First-principles data

Crystal	Theory	Remark	Thermochemical threshold energy at 0 K [eV]
gas-phase electron-impact dissociative ionization AsOCl3 + e⁻ → O⁺ + AsCl3 + 2e⁻	B2GP-PLYP-D3(BJ)//ωB97X-D3(BJ)	not checked against measurements	16.62